DFT results

| formula | space group | case | theory | result |
|---|---|---|---|---|
| O3PTl | P21/c, #14 | - | DFT (r2SCAN) | average on-site IFC (Tl) 28 N/m; average on-site IFC (P) 990 N/m; average on-site IFC (O) 358 N/m |
| FNbO4Zr | P2221, #17 | hole carriers | HSE06 + spin-orbit coupling | absolute Seebeck coefficient S(T = 300 K) at doping level N = 1e+18 cm⁻³ 619 μV/K; absolute Seebeck coefficient S(T = 300 K) at doping level N = 1e+19 cm⁻³ 421 μV/K; absolute Seebeck coefficient S(T = 300 K) at doping level N = 1e+20 cm⁻³ 234 μV/K; absolute Seebeck coefficient S(T = 300 K) at doping level N = 1e+21 cm⁻³ 103 μV/K |
| F4LiSb | P213, #198 | free carriers (electrons) | r2SCAN + spin-orbit coupling | absolute Seebeck coefficient S(T = 900 K) at doping level N = 1e+18 cm⁻³ -818 μV/K; absolute Seebeck coefficient S(T = 900 K) at doping level N = 1e+19 cm⁻³ -620 μV/K; absolute Seebeck coefficient S(T = 900 K) at doping level N = 1e+20 cm⁻³ -421 μV/K; absolute Seebeck coefficient S(T = 900 K) at doping level N = 1e+21 cm⁻³ -218 μV/K |
| thiospinel MnS4Sc2 | - | - | DFT (r2SCAN) | Mn RMS displacement per axis at 298 K 0.097 Å; Sc RMS displacement per axis at 298 K 0.093 Å; S RMS displacement per axis at 298 K 0.092 Å |